DFT results

r2SCAN+U predicts that CrInF4 (space group C2/c, monoclinic) has a u_rms(In) along a at 298 K of 0.160 angstrom, a u_rms(In) along b at 298 K of 0.136 angstrom, a root mean square atomic displacement (In, ∥ c, 298 K) of 0.198 angstrom, a u_rms(Cr) along a at 298 K of 0.096 angstrom, a u_rms(Cr) along b at 298 K of 0.071 angstrom and a root mean square atomic displacement (Cr, ∥ c, 298 K) of 0.074 angstrom.
DFT-r2SCAN gives ZrMgN2 (space group R-3m, rhombohedral) a root mean square atomic displacement (Mg, ∥ c, 298 K) of 0.067 angstrom, a Mg RMS displacement ⊥ c at 298 K of 0.078 angstrom, a root mean square atomic displacement (Zr, ∥ c, 298 K) of 0.064 angstrom, a Zr RMS displacement ⊥ c at 298 K of 0.052 angstrom, a root mean square atomic displacement (N, ∥ c, 298 K) of 0.063 angstrom and a N RMS displacement ⊥ c at 298 K of 0.062 angstrom.
r2SCAN+rVV10 predicts that BaIBr (space group Pnma, orthorhombic) has a u_rms(Ba) along a at 298 K of 0.123 angstrom, a u_rms(Ba) along b at 298 K of 0.120 angstrom, a root mean square atomic displacement (Ba, ∥ c, 298 K) of 0.125 angstrom, a u_rms(I) along a at 298 K of 0.129 angstrom, a u_rms(I) along b at 298 K of 0.132 angstrom and a root mean square atomic displacement (I, ∥ c, 298 K) of 0.131 angstrom.
DFT-r2SCAN predicts that CdCeNa2O4 (space group P2/m, monoclinic) has a u_rms(Na) along a at 298 K of 0.118 angstrom, a u_rms(Na) along b at 298 K of 0.129 angstrom, a root mean square atomic displacement (Na, ∥ c, 298 K) of 0.105 angstrom, a u_rms(Ce) along a at 298 K of 0.071 angstrom, a u_rms(Ce) along b at 298 K of 0.061 angstrom and a root mean square atomic displacement (Ce, ∥ c, 298 K) of 0.080 angstrom.
DFT-r2SCAN predicts that Ga2Ni3Y (space group P6/mmm, hexagonal) has a root mean square atomic displacement (Y, ∥ c, 298 K) of 0.123 angstrom, an Y RMS displacement ⊥ c at 298 K of 0.081 angstrom, a root mean square atomic displacement (Ni, ∥ c, 298 K) of 0.078 angstrom, a Ni RMS displacement ⊥ c at 298 K of 0.078 angstrom, a root mean square atomic displacement (Ga, ∥ c, 298 K) of 0.066 angstrom and a Ga RMS displacement ⊥ c at 298 K of 0.087 angstrom.
r2SCAN+U+rVV10 gives Mn3Tl2Cl8 (space group C2/m, monoclinic) a u_rms(Cl) along a at 298 K of 0.165 angstrom, a u_rms(Cl) along b at 298 K of 0.156 angstrom and a root mean square atomic displacement (Cl, ∥ c, 298 K) of 0.156 angstrom.
r2SCAN+rVV10 gives Ca2ZnSb2 (space group Ibam) a u_rms(Sb) along a at 298 K of 0.108 angstrom, a u_rms(Sb) along b at 298 K of 0.103 angstrom and a root mean square atomic displacement (Sb, ∥ c, 298 K) of 0.100 angstrom.
DFT-r2SCAN predicts that PdEuP (space group P6_3/mmc, hexagonal) has a root mean square atomic displacement (Eu, ∥ c, 298 K) of 0.087 angstrom, a Eu RMS displacement ⊥ c at 298 K of 0.091 angstrom, a root mean square atomic displacement (Pd, ∥ c, 298 K) of 0.097 angstrom, a Pd RMS displacement ⊥ c at 298 K of 0.083 angstrom, a root mean square atomic displacement (P, ∥ c, 298 K) of 0.113 angstrom and a P RMS displacement ⊥ c at 298 K of 0.082 angstrom.
DFT-r2SCAN gives TaGaPtO6 (space group P4_2nm, tetragonal) a root mean square atomic displacement (Pt, ∥ c, 298 K) of 0.044 angstrom, a Pt RMS displacement ⊥ c at 298 K of 0.047 angstrom, a root mean square atomic displacement (Ga, ∥ c, 298 K) of 0.054 angstrom, a Ga RMS displacement ⊥ c at 298 K of 0.066 angstrom, a root mean square atomic displacement (Ta, ∥ c, 298 K) of 0.053 angstrom and a Ta RMS displacement ⊥ c at 298 K of 0.057 angstrom.
r2SCAN+U gives NiZnSrF6 (space group P-31c, trigonal) a root mean square atomic displacement (Sr, ∥ c, 298 K) of 0.083 angstrom, a Sr RMS displacement ⊥ c at 298 K of 0.104 angstrom, a root mean square atomic displacement (Zn, ∥ c, 298 K) of 0.110 angstrom, a Zn RMS displacement ⊥ c at 298 K of 0.091 angstrom, a root mean square atomic displacement (Ni, ∥ c, 298 K) of 0.103 angstrom and a Ni RMS displacement ⊥ c at 298 K of 0.087 angstrom.
r2SCAN+U predicts that Ruddlesden-Popper Mn2Sr3O7 has a root mean square atomic displacement (Sr, ∥ c, 298 K) of 0.064 angstrom, a Sr RMS displacement ⊥ c at 298 K of 0.070 angstrom, a root mean square atomic displacement (Mn, ∥ c, 298 K) of 0.053 angstrom, a Mn RMS displacement ⊥ c at 298 K of 0.050 angstrom, a root mean square atomic displacement (O, ∥ c, 298 K) of 0.078 angstrom and an O RMS displacement ⊥ c at 298 K of 0.078 angstrom.
r2SCAN+rVV10 predicts that α-SnO (space group P4/nmm, tetragonal) has a root mean square atomic displacement (Sn, ∥ c, 298 K) of 0.125 angstrom, a Sn RMS displacement ⊥ c at 298 K of 0.088 angstrom, a root mean square atomic displacement (O, ∥ c, 298 K) of 0.146 angstrom and an O RMS displacement ⊥ c at 298 K of 0.088 angstrom.
r2SCAN+rVV10 gives Cu2Ba3Cs2Sb2S10 (space group C2/m, monoclinic) a u_rms(S) along a at 298 K of 0.148 angstrom, a u_rms(S) along b at 298 K of 0.113 angstrom and a root mean square atomic displacement (S, ∥ c, 298 K) of 0.120 angstrom.
DFT-r2SCAN predicts that TiAlY3S7 (space group P6_3, hexagonal) has a root mean square atomic displacement (S, ∥ c, 298 K) of 0.086 angstrom and a S RMS displacement ⊥ c at 298 K of 0.091 angstrom.
r2SCAN+U predicts that NiCaP2O7 (space group P-1, triclinic) has a u_rms(P) along a at 298 K of 0.067 angstrom, a u_rms(P) along b at 298 K of 0.065 angstrom, a root mean square atomic displacement (P, ∥ c, 298 K) of 0.071 angstrom, a u_rms(O) along a at 298 K of 0.089 angstrom, a u_rms(O) along b at 298 K of 0.087 angstrom and a root mean square atomic displacement (O, ∥ c, 298 K) of 0.096 angstrom.
DFT-r2SCAN predicts that alpha-Y2Si2O7 (space group P-1, triclinic) has a u_rms(Y) along a at 298 K of 0.074 angstrom, a u_rms(Y) along b at 298 K of 0.075 angstrom, a root mean square atomic displacement (Y, ∥ c, 298 K) of 0.073 angstrom, a u_rms(Si) along a at 298 K of 0.063 angstrom, a u_rms(Si) along b at 298 K of 0.063 angstrom and a root mean square atomic displacement (Si, ∥ c, 298 K) of 0.066 angstrom.